Calculated properties

When CoBiCaO5 [P21/c] is calculated with hybrid DFT (HSE06), the calculated least direct gap is 2.59 eV and the calculated band gap with spin-orbit coupling is 2.55 eV.

We ran hybrid DFT (HSE06) on InVF6 [Fm-3m] and found that its calculated least direct gap is 3.77 eV.

We ran hybrid DFT (HSE06) on PtBaO3 [C2/m] and found that its calculated least direct gap is 3.76 eV, its calculated band gap with spin-orbit coupling is 3.41 eV and its calculated least direct gap with spin-orbit coupling is 3.62 eV.

We ran r²SCAN+U on MgFe2F6 [Pnnm] and found that its calculated least direct gap is 3.11 eV.

When TmTb2Rb3Te6 [C2/m] is calculated with hybrid DFT (HSE06) (remark: 4f levels left out), the calculated least direct gap is 2.62 eV.

We ran r²SCAN+rVV10 on BiNaCs [P-1] and found that its calculated least direct gap is 0.57 eV and its calculated band gap with spin-orbit coupling is 0.12 eV.

We ran hybrid DFT (HSE06) on Co2Li6OF11 [P1] and found that its calculated least direct gap is 3.17 eV.

We ran hybrid DFT (HSE06) on NbCs2Se2S [C2/m] and found that its calculated least direct gap is 2.07 eV and its calculated band gap with spin-orbit coupling is 1.83 eV.

When C6H2BrClI2 [P21] is calculated with r²SCAN+rVV10, the calculated least direct gap is 3.01 eV and the calculated band gap with spin-orbit coupling is 2.86 eV.

When LaAgCs2I6 [P-3m1] is calculated with r²SCAN+rVV10, the calculated least direct gap is 2.86 eV and the calculated band gap with spin-orbit coupling is 2.72 eV.

We ran hybrid DFT (HSE06) on HgNaKTe2 [I-4m2] and found that its calculated least direct gap is 0.89 eV, its calculated band gap with spin-orbit coupling is 0.74 eV and its calculated least direct gap with spin-orbit coupling is 0.74 eV.

We ran hybrid DFT (HSE06) on Fe2Sr2OS2F2 [I4/mmm] and found that its calculated least direct gap is 3.05 eV.

We ran hybrid DFT (HSE06) on SnIn2MgAs4 [I-42m] and found that its calculated least direct gap is 0.92 eV, its calculated band gap with spin-orbit coupling is 0.81 eV and its calculated least direct gap with spin-orbit coupling is 0.81 eV.

When FrRb2Sb [Fm-3m] is calculated with hybrid DFT (HSE06), the calculated least direct gap is 1.32 eV, the calculated band gap with spin-orbit coupling is 1.04 eV and the calculated least direct gap with spin-orbit coupling is 1.12 eV.

When PdZnMgO4 [Imma] is calculated with hybrid DFT (HSE06), the calculated least direct gap is 2.40 eV and the calculated band gap with spin-orbit coupling is 2.41 eV.

When Ba2SnO2Se2 [I4/mmm] is calculated with hybrid DFT (HSE06), the calculated least direct gap is 0.98 eV, the calculated band gap with spin-orbit coupling is 0.82 eV and the calculated least direct gap with spin-orbit coupling is 0.82 eV.